DFT results

r2SCAN meta-GGA gives ScTa2AlB4 in P63/mmc a magnetic moment per atom of 0.00 Bohr magnetons per atom.
HSE06 hybrid DFT gives Zn$_{2}$LiBS$_{4}$ in Pna2$_{1}$ a magnetic moment per atom of 0.00 Bohr magnetons per atom.